Simulation summary

According to MACE-MPA-0 (machine-learned potential), Ga2Hf5C3 (R-3m) (+0.8% biaxial strain in the (10-10) plane) has an energy relative to the unstrained cell of 1.662 meV/atom and a mean in-plane stress, positive in tension of 2.092 GPa.